Calculated properties

Compound, Symmetry, Case, Functional, MLIP-BTE ⟨κ_lat⟩ at 300 K [W m⁻¹ K⁻¹], "κ_ph at 300 K along the most thermally conductive direction, from the BTE using a machine learning potential (MLP) [W m⁻¹ K⁻¹]", Lowest principal lattice thermal conductivity (LTC) at 300 K from a phonon BTE calculation with a machine learning potential (MLP) [W m⁻¹ K⁻¹], Ratio of maximum to minimum directional lattice thermal conductivity at 300 K from the Boltzmann transport equation with a machine learning interatomic potential, "Average isotopically pure lattice thermal conductivity at 300 K (BTE, machine-learning potential) [W m⁻¹ K⁻¹]", "Mean relative phonon linewidth at 300 K (BTE, machine-learning potential) [%]"
YBO3, "R-3c, rhombohedral", "temperature: 300, grain: 20", "Boltzmann equation in PET-MAD, on a structure that the potential relaxed and DFT didn't", 6.83, 7.17, 6.66, 1.08, 6.90, 1.9
ZnCo2O4, P2/m, temperature: 300, "Boltzmann equation in PET-MAD, on a structure that the potential relaxed and DFT didn't", 12.36, 17.72, 5.20, 3.41, 12.49, 1.7